Compound & Functional & Remark & Migration barrier of the pair of substitutional Si and a vacancy on Cu sites (along [001]) [eV] & Migration barrier of the pair of substitutional Si and a vacancy on Cu sites (along [1-30]) [eV] & Migration barrier of the Si interstitial or interstitialcy (along [001]) [eV] & Migration barrier of the Si interstitial or interstitialcy (along [1-30]) [eV] \\
\hline
GB diffusion of Si in the Σ5 (310)[001] symmetric tilt GB of fcc Cu & r2SCAN meta-GGA & this method missed its lab check & 0.72 & 0.99 & 0.47 & 1.02 \\